Simulation summary

r2SCAN meta-GGA predicts that GaMgPd₂ (Fm3̄m, No. 225) has a density of states N(E) averaged over approximately EF ± 0.2 eV of 0.375 states/eV per atom and an average Fermi velocity of 9.139 10⁵ m/s.